Simulation summary

silicon (Si), Zn(Si)–C(i) center, net spin 1 μB at charge -1 and 0 μB at charge -2, in a metastable form at charge -1
functional: HSE
remark: the same atoms are lower as another defect
transition level above valence band (-1/-2): 1.00 eV
transition level below conduction band (-1/-2): 0.14 eV

gas-phase dissociative ionization e⁻ + P(SMe)3 → P(SMe)2 + SMe⁺ (rearranged) + 2 e⁻
functional: CCSD(T)//ωB97X-D3(BJ)
remark: not checked against measurements
thermochemical threshold energy at 0 K: 10.49 eV

non-defective In-O bond near the Al2O3-on-In0.5Ga0.5As(001) interface (cation-terminated), 0.5 Å into the amorphous Al2O3 from interface 1, the upper cation-terminated (001) face of In0.5Ga0.5As against Al2O3, total charge 0, reaction: among the atoms of In-O + HF, a step that breaks In-O and F-H and forms O-H
functional: HSE
remark: one path at one site in one model; not checked against measurements
reaction energy (final less initial state): -1.10 eV

gaseous Ga(NH2), name: amidogallium
functional: binary-encounter-Bethe (BEB) theory on G0W0 levels//ωB97X-D3(BJ)
remark: not checked against measurements
total electron-impact ionization cross section at 10 eV: 0.258 Å²
total electron-impact ionization cross section at 12 eV: 0.889 Å²
total electron-impact ionization cross section at 15 eV: 1.73 Å²
total electron-impact ionization cross section at 20 eV: 3.10 Å²
total electron-impact ionization cross section at 30 eV: 4.80 Å²
total electron-impact ionization cross section at 50 eV: 6.17 Å²

bare rutile TiO2(110), ordered monolayer of the sulfonic acid C12H26O3S (R-SO3H → RSO3* + H*, R = dodecyl, H* on a surface anion), 5.23 molecules per nm², 2 per cell
functional: rev-vdW-DF2
remark: this kind of calculation missed its lab check; sensitive to the slab's thickness; not every molecule is bonded to the surface; protons moved, so the layer isn't quite the equation's product
monolayer thickness (from the uncoated surface's top atom to the molecules', not counting H): 16.5 Å

electron-induced fragmentation of Pt(OH)(acac) vapor into Pt(OH)⁺ + acac + 2 e⁻, acac: acetylacetonato
functional: PBE0-D3(BJ)//ωB97X-D3(BJ)
remark: not checked against measurements
thermochemical threshold energy at 0 K: 12.61 eV

O-deficient, Ho-doped monoclinic HfO2 (P21/c), 12.5% of cation sites holding Ho and 3.12% of O sites empty for charge neutrality, stress-free, one quasi-random Hf28Ho4O62 cell
functional: r2SCAN+rVV10
density: 9.872 g/cm³
effective polar phonon frequency: 335 cm-1

amorphous mixed oxide of indium, gallium and zinc in the atomic proportions 1:1:2, O atom (bonded to 1 In, 1 Ga and 1 Zn; 3.00 Å from the defect) at an O vacancy (charge +2; the missing O was bonded to 2 In and 1 Ga; nearest metals In at 2.3 Å, In at 2.3 Å, Ga at 3.2 Å, Ga at 3.3 Å and Ga at 3.3 Å)
functional: r²SCAN
remark: not checked against measurements; a learned potential made the glass; includes a lasting rearrangement of the glass; without the cell's charged background, about 0.2 eV higher per unit of positive charge; with the core hole its sign may differ
initial-state O 1s binding-energy shift (relative to its element's mean in the defect-free film): 0.41 eV
initial-state O 1s binding-energy shift (relative to the same atom without the defect): 0.32 eV

aqueous cleavage of the Si-Si bond of Si(OH)F-Si on an edge of a ten-atom silicon cage capped with H, as on a (100) face (a cluster model of silicon), by water (helped by H3PO4), 3 further explicit waters, etchant at 1 mol/L, associative path
functional: r2SCAN-D4/SMD//B3LYP-D4
remark: this method missed its lab check
Gibbs energy barrier at 25 °C (largest rise from the reactants or any minimum reached first): 80.5 kJ/mol
log10 of the Eyring rate per bond in s⁻¹ (25 °C, 1 mol/L of etchant): -1.3

dissociative electron ionisation of isolated PH2(NiPr2) (products: PH2, rearranged NiPr2⁺, 2 e⁻)
functional: ωB97M-V//ωB97X-D3(BJ)
remark: not checked against measurements
thermochemical threshold energy at 0 K: 7.36 eV

m-hafnium oxide, Ba(Hf)–Vac(O) center, charge +1, spin 1/2, on the O site with 3 Hf at a mean 2.08 Å, about C1 symmetry, nucleus: Ba with 8 O at 2.40 to 3.35 Å, part of the defect, 2.42 Å from the atom with the most spin
functional: HSE
remark: this charge is never the stable one; the isotropic part lacks core polarization
principal ¹³⁷Ba hyperfine value (smallest in size): 64.3 MHz
principal ¹³⁷Ba hyperfine value (middle in size): 65.3 MHz
principal ¹³⁷Ba hyperfine value (largest in size): 190 MHz

free-standing rs-GaN(110) (bulk space group Fm-3m, thickness of 10 cation layers), 2×2 cell, with 3 H2O taken up on each face per 50 Å² cell
functional: one-shot HSE06 on r2SCAN+rVV10 orbitals and geometries
remark: this method missed its lab check; the film's outer layers changed phase; sensitive to the arrangement of H; the k-mesh can miss a band edge
ionisation energy (from the bulk band edge, mean of both faces): 4.29 eV